Calculated properties

Formula  System  Theory  Remark  Result
gaseous LaEt2(OH)  name: diethyl(hydroxo)lanthanum  G0W0@ωB97X-D3(BJ)//ωB97X-D3(BJ)  not checked against measurements  IE of occupied level 13, numbered from the top with degenerate levels merged 25.1 eV; IE of occupied level 14, numbered from the top with degenerate levels merged 29.1 eV
gaseous AsH2(OtBu)  name: (tert-butoxy)arsine  G0W0@ωB97X-D3(BJ)//ωB97X-D3(BJ)  -  IE of occupied level 13, numbered from the top with degenerate levels merged 18.1 eV
gaseous Ta(O)H(OiPr)2  name: hydridodiisopropoxooxotantalum  G0W0@ωB97X-D3(BJ)//ωB97X-D3(BJ)  not checked against measurements  IE of occupied level 13, numbered from the top with degenerate levels merged 15.9 eV; IE of occupied level 14, numbered from the top with degenerate levels merged 16.7 eV; IE of occupied level 15, numbered from the top with degenerate levels merged 19.7 eV; IE of occupied level 16, numbered from the top with degenerate levels merged 19.8 eV; IE of occupied level 17, numbered from the top with degenerate levels merged 22.8 eV; IE of occupied level 18, numbered from the top with degenerate levels merged 24.7 eV
gaseous Si(nBu)F2  name: butyldifluorosilicon  G0W0@ωB97X-D3(BJ)//ωB97X-D3(BJ)  not checked against measurements  IE of occupied level 13, numbered from the top with degenerate levels merged 16.1 eV; IE of occupied level 14, numbered from the top with degenerate levels merged 16.7 eV; IE of occupied level 15, numbered from the top with degenerate levels merged 16.9 eV; IE of occupied level 16, numbered from the top with degenerate levels merged 17.1 eV; IE of occupied level 17, numbered from the top with degenerate levels merged 17.3 eV; IE of occupied level 18, numbered from the top with degenerate levels merged 18.8 eV
gaseous Ru(C6H6)  name: (benzene)ruthenium  G0W0@ωB97X-D3(BJ)//ωB97X-D3(BJ)  not checked against measurements  IE of occupied level 13, numbered from the top with degenerate levels merged 17.4 eV; IE of occupied level 14, numbered from the top with degenerate levels merged 19.6 eV; IE of occupied level 15, numbered from the top with degenerate levels merged 23.6 eV; IE of occupied level 16, numbered from the top with degenerate levels merged 26.3 eV
gaseous NiF3  name: nickel trifluoride  G0W0@ωB97X-D3(BJ)//ωB97X-D3(BJ)  not checked against measurements  IE of occupied level 13, numbered from the top with degenerate levels merged 19.7 eV; IE of occupied level 14, numbered from the top with degenerate levels merged 36.3 eV; IE of occupied level 15, numbered from the top with degenerate levels merged 36.9 eV
gaseous CrOF  name: fluorooxochromium  G0W0@ωB97X-D3(BJ)//ωB97X-D3(BJ)  not checked against measurements  IE of occupied level 13, numbered from the top with degenerate levels merged 28.2 eV; IE of occupied level 14, numbered from the top with degenerate levels merged 29.0 eV; IE of occupied level 15, numbered from the top with degenerate levels merged 35.5 eV
gaseous Hf(MeCp)Me(OMe)  name: methoxo(methyl)(methylcyclopentadienyl)hafnium  G0W0@ωB97X-D3(BJ)//ωB97X-D3(BJ)  not checked against measurements  IE of occupied level 13, numbered from the top with degenerate levels merged 15.3 eV; IE of occupied level 14, numbered from the top with degenerate levels merged 16.8 eV; IE of occupied level 15, numbered from the top with degenerate levels merged 17.7 eV; IE of occupied level 16, numbered from the top with degenerate levels merged 18.1 eV; IE of occupied level 17, numbered from the top with degenerate levels merged 20.7 eV; IE of occupied level 18, numbered from the top with degenerate levels merged 21.5 eV